Simulation summary

[GGA-PBEsol] Ca2IrPtN2 (Pmmm) (remark: doubtful): dimensionless electron–phonon coupling λel-ph = 0.147, mean free path le of conduction electrons at 300 K = 26.98 nm
[GGA-PBEsol] B2 YIr (Pm-3m, no. 221): dimensionless electron–phonon coupling λel-ph = 0.079, mean free path le of conduction electrons at 300 K = 35.10 nm
[r²SCAN] Mo5RuRhAl (Pmm2, no. 25): dimensionless electron–phonon coupling λel-ph = 0.436, mean free path le of conduction electrons at 300 K = 4.936 nm
[r²SCAN] MgNbCu4 (F-43m, no. 216), on the lattice of MgZrCu4: dimensionless electron–phonon coupling λel-ph = 0.501, mean free path le of conduction electrons at 300 K = 3.072 nm
[r²SCAN] Sc3TiN4 (Cmmm, no. 65): dimensionless electron–phonon coupling λel-ph = 0.315, mean free path le of conduction electrons at 300 K = 11.86 nm
[GGA-PBEsol] NbTa2 (Fd-3m), on the lattice of ZrTa2: dimensionless electron–phonon coupling λel-ph = 0.864, mean free path le of conduction electrons at 300 K = 1.689 nm
[r²SCAN] WPt3 (Pm-3m, no. 221) (remark: doubtful): dimensionless electron–phonon coupling λel-ph = 1.630, mean free path le of conduction electrons at 300 K = 1.067 nm
[GGA-PBEsol] TiWCu (P4/nmm), +3.6% biaxial strain in the (110) plane, other dimensions held: dimensionless electron–phonon coupling λel-ph = 0.287, mean free path le of conduction electrons at 300 K = 8.239 nm
[r²SCAN] ordered Mo0.375W0.625 (C2, no. 5), on the lattice of Nb3W5: dimensionless electron–phonon coupling λel-ph = 0.326, mean free path le of conduction electrons at 300 K = 14.10 nm
[GGA-PBEsol] Pd3Ag (Cmmm, no. 65): dimensionless electron–phonon coupling λel-ph = 0.229, mean free path le of conduction electrons at 300 K = 11.92 nm
[r²SCAN] HfAl7 (Fm-3m, no. 225), on the lattice of HfGa7: dimensionless electron–phonon coupling λel-ph = 0.668, mean free path le of conduction electrons at 300 K = 6.279 nm
[GGA-PBEsol] ordered Mo0.75W0.25 (Pm-3n, no. 223): dimensionless electron–phonon coupling λel-ph = 0.396, mean free path le of conduction electrons at 300 K = 6.509 nm
[r²SCAN] IrRu3 (Pmmm, no. 47): dimensionless electron–phonon coupling λel-ph = 0.684, mean free path le of conduction electrons at 300 K = 5.606 nm
[GGA-PBEsol] TaZr2TiN4 (Pmm2, no. 25), on the lattice of HfZr2TiN4: dimensionless electron–phonon coupling λel-ph = 0.461, mean free path le of conduction electrons at 300 K = 5.991 nm
[r²SCAN] L21 TiCu2In: dimensionless electron–phonon coupling λel-ph = 0.282, mean free path le of conduction electrons at 300 K = 6.819 nm
[GGA-PBEsol] Ag3Al (Pm-3m, no. 221): dimensionless electron–phonon coupling λel-ph = 0.347, mean free path le of conduction electrons at 300 K = 15.54 nm
[r²SCAN] MgScPt (Cmcm, no. 63): dimensionless electron–phonon coupling λel-ph = 0.349, mean free path le of conduction electrons at 300 K = 6.754 nm
[GGA-PBEsol] tungsten diphosphide (Cmc21, no. 36), +4.5% shear strain between [010] and [100]: dimensionless electron–phonon coupling λel-ph = 0.208, mean free path le of conduction electrons at 300 K = 15.34 nm
[r²SCAN] Lu4O (Pm-3m, no. 221): dimensionless electron–phonon coupling λel-ph = 0.904, mean free path le of conduction electrons at 300 K = 1.579 nm
[r²SCAN] YCu4Ga (Cmmm, no. 65): dimensionless electron–phonon coupling λel-ph = 0.339, mean free path le of conduction electrons at 300 K = 9.451 nm
[r²SCAN] ScTaB4 (Immm, no. 71): dimensionless electron–phonon coupling λel-ph = 0.163, mean free path le of conduction electrons at 300 K = 30.35 nm
[GGA-PBEsol] Ti3HfC2N2 (Cmmm, no. 65), on the lattice of Ti3NbC2N2: dimensionless electron–phonon coupling λel-ph = 0.479, mean free path le of conduction electrons at 300 K = 7.030 nm
[r²SCAN] Y2PdCuAl4 (Amm2, no. 38): dimensionless electron–phonon coupling λel-ph = 0.212, mean free path le of conduction electrons at 300 K = 11.61 nm
[r²SCAN] RuCoAl2 (Cmmm, no. 65): dimensionless electron–phonon coupling λel-ph = 0.173, mean free path le of conduction electrons at 300 K = 21.91 nm